Calculated properties

| Crystal | Symmetry | System | Theory | Result | experiment |
|---|---|---|---|---|---|
| tetragonal ScCoAl₄Si | P4/mmm | - | r2SCAN | phonon-limited resistivity at 300 K along the best direction in r2SCAN 8.91 μΩ cm; ratio of the highest to the lowest resistivity by direction in r2SCAN 4.39; phonon-limited resistivity at 77 K by Ziman's formula in r2SCAN 1.24 μΩ cm; rise of the phonon-limited resistivity with temperature at 300 K in r2SCAN 0.39 % per K; Drude lifetime of the electrons at 300 K in r2SCAN 17.9 fs; plasma energy in r2SCAN 4.77 eV | - |
| monoclinic RhSi₃SbAs₂ | Cm | - | r2SCAN+rVV10 | lowest optical vibration at Γ 127 cm⁻¹; highest vibration at Γ, with the longitudinal shift 443 cm⁻¹ | - |
| triclinic In₉Ta₄F₂₄ | P1̄ | ISPIN = 1 | r2SCAN+rVV10 | energy of formation -2.68 eV per atom | - |
| hexagonal Ba₄CdGe₆ | P6̄m2 | - | PBE | density 5.37 g/cm³; energy above competing phases 27 meV/atom; cohesive energy 3.31 eV/atom; states at Fermi level 0.46 per eV per atom | - |
| KScCl3 | P63/mmc | - | r2SCAN+rVV10 | width of the clear window above the lowest plasmon 3.98 eV; width of the hyperbolic range of photon energy 1.43 eV; chroma C* 24; lightness L* 36; redness a* 20; yellowness b* 13 | - |
| rhombohedral MgZnSi₂O₆ | R3̄ | - | HSE06, on the structure from r2SCAN+rVV10 | electronic permittivity in HSE06 2.31 | - |
| orthorhombic RbLuHgSe₃ | Cmcm | - | r2SCAN+rVV10 | net moment 0.00 μB per atom | - |
| Y2NbO4N | Pnma | - | r2SCAN+rVV10 | net moment 0.00 μB per atom | - |
| Bi2TeS2 | R3m | - | HSE06 with spin-orbit coupling | Rashba coefficient of the valence edge in HSE06 2.14 eV Å; overall share of the conduction edge's spins on one axis in HSE06 50 %; excess of the least direct gap over the band gap with spin-orbit coupling in HSE06 0.00 eV; overall share of the valence edge's spins on one axis in HSE06 50 %; valley splitting of the valence edge in HSE06 0.000 meV | - |
| hexagonal NbAlB₄ | P6/mmm | - | r2SCAN | net moment 0.00 μB per atom | - |
| scheelite-type BiAsO₄ | - | - | r2SCAN+D4 | density 7.67 g/cm³; energy above competing phases -144 meV/atom | density = 7.64 g/cm³ (tetrarooseveltite, scheelite type, from X-ray cell) |
| tetragonal Cs₄PdAu₂H₁₂ | P4/mmm | - | r2SCAN+rVV10 | density 4.91 g/cm³; energy above competing phases 1 meV/atom; cohesive energy 2.55 eV/atom | - |